Q: What does MS0 give for FeTa2O6 (iron(II) tantalate) (C2/m) (remark: doubtful: it includes the strain energy of another functional's geometry)?
A: The formation energy is -2.56 eV/atom.

Task: estimate the vdW-DF2 result for Y6Co2Zn (Immm).
Answer: density of states within about 0.4 eV of the Fermi level 1.018 states/eV per atom